formula	space group	system	method	remark	surface energy [J m-2]	lab value
AlInNSb	R3m, No. 160	(11-20) surface plane, d_slab = 7.9 Å	PET-MAD-S 1.6 (machine-learned potential)	-	0.3	-
GeMg2Se3	P-3m1	(11-20) surface, 3.9 Å film	PET-OMAD-S (machine-learned potential)	-	0.4	-
epsilon-Ag3Sn	-	(100) surface plane, d_slab = 9.8 Å	PBEsol	doubtful: it includes the strain energy of another functional's geometry	0.8	-
GdNaO2	I41/amd, No. 141	(001) surface plane, d_slab = 8.0 Å	SevenNet-l3i5 (machine-learned potential)	-	0.6	-
Al2CuMg	Cmcm, No. 63	(001) surface plane, d_slab = 7.1 Å	PBEsol	-	1.6	-
zinc-blende GaAs	F-43m	(110) surface, 12.2 Å film	PBE	-	0.6	surface energy = 0.86 J/m² (zinc-blende, (110) face)
antifluorite GeMg2	Fm-3m, No. 225	(111) surface plane, d_slab = 7.4 Å	PBE	-	0.6	-
SrSnP	P4/nmm	(100) surface, 10.8 Å film	r²SCAN	doubtful: it includes the strain energy of another functional's geometry	0.8	-
MgS3SeZn3	Cm, No. 8	(010) surface plane, d_slab = 5.8 Å	PET-MAD-S 1.6 (machine-learned potential)	-	0.5	-
Re	P63/mmc, No. 194	(0001) surface plane, d_slab = 11.2 Å	SevenNet-0 (machine-learned potential)	-	2.2	-
AuPd	Pm-3m, No. 221	(110) surface plane, d_slab = 6.8 Å	LDA	doubtful: it includes the strain energy of another functional's geometry	1.9	-
InS2Se2Ta	P21/c, No. 14	(001) surface plane, d_slab = 12.7 Å	PBE	doubtful: it includes the strain energy of another functional's geometry	0.1	-
MnSb	P63/mmc, No. 194	(11-20) surface plane, d_slab = 8.0 Å	r²SCAN	doubtful: it includes the strain energy of another functional's geometry	0.9	-
alpha-cristobalite O2Si	P41212, No. 92	(001) surface plane, d_slab = 12.4 Å	Vashishta (force field)	-	0.3	O2Si (amorphous): mean surface energy = 0.26 J/m² (296 K, total surface energy (enthalpy), heat of solution)
Ge2SeSnTe2	Cm, No. 8	(010) surface plane, d_slab = 10.4 Å	MACE-MPA-0 (machine-learned potential)	-	0.3	-
rutile SnO2	P42/mnm	(001) surface, 8.1 Å film	r²SCAN	doubtful: it includes the strain energy of another functional's geometry	2.3	-
Al3NiPt	P3m1, No. 156	(11-20) surface plane, d_slab = 6.2 Å	LDA	doubtful: it includes the strain energy of another functional's geometry	1.8	-
B2 FeRh	-	(110) surface plane, d_slab = 8.5 Å	optB88-vdW	doubtful: it includes the strain energy of another functional's geometry	2.2	-
demicheleite-(I) (BiIS)	Pnma, No. 62	(010) surface plane, d_slab = 4.2 Å	PBE+D3	doubtful: it includes the strain energy of another functional's geometry	0.4	-
rock-salt LaTe	Fm-3m, No. 225	(110) surface plane, d_slab = 6.8 Å	r²SCAN	-	0.7	-
Pt5PdSi3	C2	(100) surface, 12.3 Å film	r²SCAN	doubtful: it includes the strain energy of another functional's geometry	1.5	-
Ca2Au2Pb	P4/mbm	(100) surface, 4.0 Å film	revPBE	doubtful: it includes the strain energy of another functional's geometry	0.6	-
Au3CuSn4	C2/m, No. 12	(100) surface plane, d_slab = 16.1 Å	SevenNet-l3i5 (machine-learned potential)	-	0.6	-
Br4ClCs5	I4/m, No. 87	(100) surface plane, d_slab = 16.9 Å	PBE	doubtful: it includes the strain energy of another functional's geometry	0.1	-
Co2ZrSi2	I4/mmm	(100) surface, 5.6 Å film	PBE	doubtful: it includes the strain energy of another functional's geometry	2.5	-
AsTa	I41md, No. 109	(100) surface plane, d_slab = 3.5 Å	PBE	-	1.6	-
FeNiB2	Pmn21	(100) surface, 6.1 Å film	PBEsol	doubtful	3.4	-
AlGa2P2Sb	P3m1, No. 156	(11-20) surface plane, d_slab = 4.0 Å	PBE+D3	doubtful: it includes the strain energy of another functional's geometry	0.6	-
CaCo2P2	I4/mmm, No. 139	(100) surface plane, d_slab = 5.8 Å	revPBE	doubtful: it includes the strain energy of another functional's geometry	1.4	-
Li3In	Fm-3m	(110) surface, 7.0 Å film	WC	doubtful: it includes the strain energy of another functional's geometry	0.7	-
Na5SrCaP3	I-4m2	(100) surface, 5.0 Å film	rSCAN	doubtful: it includes the strain energy of another functional's geometry	0.4	-
Al4As3F3	Cm, No. 8	(010) surface plane, d_slab = 5.9 Å	PBE	-	0.5	-